transition-state theory on RPBE//r²SCAN+rVV10 run on SH/H-terminated Ge(100)-(2×1) (one of each per dimer, all SH on one side of the row), etch step (*Ge)2(*GeH)Ge(SH) + HF(g) → (*Ge)2(*GeH)GeF + H2S(g) (HF replacing SH), at the Ge coordinated before reaction to one S (2.27 Å) and three Ge (2.45, 2.46, 2.51 Å), the 2.27 Å bond breaking, 1.28 nm² cell (remark: r2SCAN+rVV10 missed its lab check on barriers) finished: decadic logarithm of the barrier-crossing frequency per vacant site in s⁻¹ from the gas at 1 Torr and 25 °C = -14.0, decadic logarithm of the barrier-crossing frequency per vacant site in s⁻¹ from the gas at 1 Torr and 250 °C = -6.8, decadic logarithm of the barrier-crossing frequency per vacant site in s⁻¹ from the gas at 1 Torr and 600 °C = -2.8, log10 of the rate constant in s⁻¹ for reaction from the adsorbed state at 25 °C = -6.5
transition-state theory on RPBE//r²SCAN+rVV10 run on α-cristobalite SiO2(101) with 4.9 single silanols per nm², reaction O-SiH2I* + N2O → O-SiHI(OH)* + N2 (oxidant's insertion; following O-H* + SiH2I2 → O-SiH2I* + HI; the grafted Si is bonded to one O of the surface), 1.63 nm² cell (remark: not checked against measurements) finished: log10 of the number of barrier crossings per second per free site from the gas at 1 Torr and 100 °C = -22.4, log10 of the number of barrier crossings per second per free site from the gas at 1 Torr and 200 °C = -17.0, log10 of the number of barrier crossings per second per free site from the gas at 1 Torr and 300 °C = -13.4, log10 of the number of barrier crossings per second per free site from the gas at 1 Torr and 400 °C = -10.9
transition-state theory on rev-vdW-DF2//r²SCAN+rVV10 run on hydroxylated α-Al₂O₃(0001), with 15.3 bridging OH per nm², reaction O-H* + BMe3 → O-BMe2* + CH4 (first ligand exchange), 1.37 nm² surface cell (remark: r2SCAN+rVV10 missed its lab check on barriers) finished: log10 of the number of barrier crossings per second per free site from the gas at 1 Torr and 100 °C = -13.5, log10 of the number of barrier crossings per second per free site from the gas at 1 Torr and 200 °C = -10.9, log10 of the number of barrier crossings per second per free site from the gas at 1 Torr and 300 °C = -9.2, log10 of the number of barrier crossings per second per free site from the gas at 1 Torr and 400 °C = -8.0, log10 of the rate constant (s⁻¹) for reaction from the adsorbed state at 100 °C = -7.2, log10 of the rate constant (s⁻¹) for reaction from the adsorbed state at 200 °C = -3.5
transition-state theory on rev-vdW-DF2//r²SCAN+rVV10 run on bare Si₀.₅Ge₀.₅(100) surface, buckled-dimer p(2×2) phase, etch step PF3(g) → F (on 1 Si) + PF2 (on 1 Ge) (PF3 breaking its P-F bond), 1.22 nm² supercell (remark: not checked against measurements; a higher saddle may lie on the way; one random arrangement of the alloy) finished: decadic logarithm of the barrier-crossing frequency per vacant site in s⁻¹ from the gas at 1 Torr and 25 °C = 4.1, decadic logarithm of the barrier-crossing frequency per vacant site in s⁻¹ from the gas at 1 Torr and 250 °C = 3.0, decadic logarithm of the barrier-crossing frequency per vacant site in s⁻¹ from the gas at 1 Torr and 600 °C = 2.6, log10 of the rate constant in s⁻¹ for reaction from the adsorbed state at 25 °C = 5.9, log10 of the rate constant in s⁻¹ for reaction from the adsorbed state at 250 °C = 8.9, log10 of the rate constant in s⁻¹ for reaction from the adsorbed state at 600 °C = 10.6
transition-state theory on rev-vdW-DF2//r²SCAN+rVV10 run on Si(100)-(2×1), with one H on each dimer atom, etch step (*Si)2(*SiH)SiI + HI(g) → (*Si)(*SiH)SiI2 + *SiH (HI breaking the Si-Si back bond), 1.18 nm² cell (remark: r2SCAN+rVV10 missed its lab check on barriers; a lower path may exist) finished: decadic logarithm of the barrier-crossing frequency per vacant site in s⁻¹ from the gas at 1 Torr and 25 °C = -17.6, decadic logarithm of the barrier-crossing frequency per vacant site in s⁻¹ from the gas at 1 Torr and 250 °C = -8.8, decadic logarithm of the barrier-crossing frequency per vacant site in s⁻¹ from the gas at 1 Torr and 600 °C = -4.1, log10 of the rate constant in s⁻¹ for reaction from the adsorbed state at 25 °C = -11.1, log10 of the rate constant in s⁻¹ for reaction from the adsorbed state at 250 °C = -1.1
transition-state theory on rev-vdW-DF2//r²SCAN+rVV10 run on TiN(111), with a full layer of NH in the places of the next N, reaction N-H* + BCl3 → N-BCl2* + HCl (first ligand exchange), 0.93 nm² cell (remark: r2SCAN+rVV10 missed its lab check on barriers) finished: log10 of the number of barrier crossings per second per free site from the gas at 1 Torr, 100 °C = 1.8, log10 of the number of barrier crossings per second per free site from the gas at 1 Torr, 200 °C = 1.8, log10 of the number of barrier crossings per second per free site from the gas at 1 Torr, 300 °C = 1.8, log10 of the number of barrier crossings per second per free site from the gas at 1 Torr, 400 °C = 1.9, log10 of the rate constant in s⁻¹ from the adsorbed state at 100 °C = 4.5, log10 of the rate constant in s⁻¹ from the adsorbed state at 200 °C = 6.3
transition-state theory on RPBE//r²SCAN+rVV10 run on β-Si₃N₄(0001) with surface group densities of 6.0 nm⁻² for NH₂ and 6.0 nm⁻² for NH, etch step (*N)SiF3 + Cl2(g) → *NCl + SiClF3(g) (Cl2 breaking the last Si-N back bond; once the site has reacted with 2 HF; the site also has a dative bond), 1.50 nm² supercell (remark: r2SCAN+rVV10 missed its lab check on barriers; a higher saddle may lie on the way; a lower path may exist; other bonds change too; the reference surface relaxed to a lower form) finished: decadic logarithm of the barrier-crossing frequency per vacant site in s⁻¹ from the gas at 1 Torr and 25 °C = -23.5, decadic logarithm of the barrier-crossing frequency per vacant site in s⁻¹ from the gas at 1 Torr and 250 °C = -12.5, decadic logarithm of the barrier-crossing frequency per vacant site in s⁻¹ from the gas at 1 Torr and 600 °C = -6.5
transition-state theory on r²SCAN+rVV10 run on clean InN(101̄0) surface, reaction NH2N(CH3)2(g) → NH2* + N(CH3)2* (dissociative adsorption; NH2 goes to the In atom and N(CH3)2 to the N atom) at two bonded surface atoms (bare In and bare N), surface cell area 1.61 nm² (remark: this method missed its lab check on barriers; a carrier lies partly on the slab's underside; a higher saddle may lie on the way) finished: log10 of the number of barrier crossings per second per free site from the gas at 1 Torr, 550 °C = -3.2, log10 of the number of barrier crossings per second per free site from the gas at 1 Torr, 700 °C = -2.6, log10 of the rate constant in s⁻¹ from the adsorbed state at 400 °C = -5.6, log10 of the rate constant in s⁻¹ from the adsorbed state at 550 °C = -2.2, log10 of the rate constant in s⁻¹ from the adsorbed state at 700 °C = 0.2
transition-state theory on HSE06-D3(BJ)//r²SCAN+rVV10 run on hydroxylated anatase TiO₂(001), OH_t density = 4.7 nm⁻² (t = terminal), reaction OH* + phenol → OPh* + H2O (surface group's replacement), surface cell area 1.28 nm² (remark: not checked against measurements) finished: log10 of the number of barrier crossings per second per free site from the gas at 1 Torr, 200 °C = 2.7, log10 of the number of barrier crossings per second per free site from the gas at 1 Torr, 300 °C = 2.3, log10 of the number of barrier crossings per second per free site from the gas at 1 Torr, 400 °C = 2.0, log10 of the rate constant in s⁻¹ from the adsorbed state at 100 °C = 3.0, log10 of the rate constant in s⁻¹ from the adsorbed state at 200 °C = 5.0, log10 of the rate constant in s⁻¹ from the adsorbed state at 300 °C = 6.3
transition-state theory on r²SCAN+rVV10 run on bare GaP(110), etch step CHF3(g) → CHF2 (on 1 P) + F (on 1 Ga) (CHF3 breaking its C-F bond), 1.25 nm² cell (remark: not checked against measurements) finished: common logarithm of the reaction frequency per free site in s⁻¹ at 25 °C, gas supplied at 1 Torr = -13.4, common logarithm of the reaction frequency per free site in s⁻¹ at 250 °C, gas supplied at 1 Torr = -7.0, common logarithm of the reaction frequency per free site in s⁻¹ at 600 °C, gas supplied at 1 Torr = -3.3, log10 of the rate constant (s⁻¹) from the adsorbed state at 25 °C = -8.0, log10 of the rate constant (s⁻¹) from the adsorbed state at 250 °C = 0.3, log10 of the rate constant (s⁻¹) from the adsorbed state at 600 °C = 4.8